When Si30.5Al7.2O43.6N18.7 glass is calculated with r2SCAN meta-GGA (remark: a learned potential made the glass), the ε_s is 6.03.

We ran r2SCAN meta-GGA on Te-Se-Si-In glass (22 at.% Se, 21 at.% Si and 5 at.% In, balance Te) (remark: a learned potential made the glass) and found that its ε_s is 13.2.

When amorphous Si65Sc29Y6 oxynitride with 6% N is calculated with r2SCAN meta-GGA (remark: a learned potential made the glass), the calculated bandgap with tail states is 3.72 eV.

We ran r2SCAN meta-GGA on Si21.8B18.5O36.4N23.3 glass (remark: a learned potential made the glass) and found that its ε_s is 4.82.